Q: What does HISS give for a (100)-oriented surface of monoclinic La₄GaSb (space group C2/c) (12.3 Å thick layer)?
A: The theoretical VBM–CBM gap is 0.00 eV.

Task: estimate the HSE06 result for a (112̄0)-oriented surface of hexagonal Ti₄AuAsN₂ (space group P6̄m2) (6.1 Å thick layer).
Answer: DOS within ~0.2 eV of E_F 0.382 states/eV per atom

Task: estimate the HSE06 result for a neutral Ga-on-Al antisite in Ti3Ir2CuGaAl2 (space group Amm2) (27-atom cell, from the pure elements) (remark: doubtful: it includes the strain energy of another functional's geometry).
Answer: formation energy 0.11 eV

Task: estimate the r²SCAN+rVV10 result for 4Hb-tantalum diselenide.
Answer: DOS within ~0.4 eV of E_F 0.530 states/eV per atom

Q: What does HISS give for a neutral Rh-site vacancy in a sheet of RhGaSe₃ (20 atoms per supercell) (remark: doubtful)?
A: The E_vac − E_VBM is 6.12 eV.

Task: estimate the HSE06 result for monoclinic RbKSe₅ (space group Cm).
Answer: theoretical VBM–CBM gap 1.66 eV

Task: estimate the GGA-PBEsol result for the (111) surface of Fe2Rh6B (space group Fm-3m) (8.9 Å film).
Answer: workfunction 5.21 eV

Q: What does TM give for Si replacing Ge (next to 4 Ni, 1 Pd and 4 Pt) in tetragonal PdPtNi₂Ge₂ (space group P4mm) (sublattice concentration 1/8)?
A: The DOS within ~0.4 eV of E_F is 0.239 states/eV per atom.